Calculated properties

- BaPdSi3 [I4mm, no. 107], Si-site Sn (Sn(Si)) (5-fold site), 1 out of 15: r2SCAN+SOC DOS within ~0.4 eV of EF 0.325 states/eV per atom
- ordered W0.75Mo0.25Ru3 [Pmm2, no. 25], neutral W vacancy defect (Vac(W)) (site 3 of 3), cell size N_atoms = 32: BEEF-vdW DOS within ~0.4 eV of EF 1.022 states/eV per atom
- NbAgIn2 [P4/mmm, no. 123], neutral In vacancy defect (Vac(In)), cell size N_atoms = 32: MS-B86bl DOS within ~0.4 eV of EF 0.375 states/eV per atom
- Pd3Ag8 [C2/m, no. 12]: r2SCAN meta-GGA DOS within ~0.4 eV of EF 0.247 states/eV per atom